Simulation summary

crystal & space group & theory & direction-averaged hole mass mh (harmonic mean) [m_e] \\
\hline
B2Al4P3As3 & P3m1 & r2SCAN+D4 & 0.360 \\